Q: What does r2SCAN+rVV10 with HSE06 band edges give for Ta2C(0001) (P-3m1) on a V2Se9(110) (C2/c) substrate (remark: this method failed a lab check: a barrier's change between two metals on one substrate)?
A: The φBn is 0.881 eV and the φBp is 0.653 eV.

Q: What does r2SCAN+rVV10 with HSE06 band edges give for single-layer ZrNCl on a Zn(10-10) electrode (remark: this method failed a lab check: a barrier's change between two contacts, against spectra)?
A: The φBn is 0.213 eV and the φBp is 2.67 eV.

Task: estimate the r2SCAN+rVV10 with HSE06 band edges result for the Sb(0001)/rock salt-type NaF(110) interface.
Answer: φBn 4.54 eV

Q: What does r2SCAN+rVV10 with HSE06 band edges give for single-layer ZrS2 on a Nb(110) electrode (remark: the sheet didn't stay whole; this method failed a lab check: a barrier's change between two contacts, against spectra)?
A: The φBn is 0.601 eV and the φBp is 1.39 eV.